Simulation summary

1. Zr2TeSe [P-1]: PBEsol ΔHf -1.15 eV/atom
2. TiSb (titanium monoantimonide) [P213]: PBEsol density of states within about 0.2 eV of the Fermi energy 0.537 states/eV per atom, Hill-averaged shear modulus GH 64.86 GPa, Hill-averaged Young's modulus 164.0 GPa, C11 227.1 GPa, C12 60.31 GPa, C44 54.78 GPa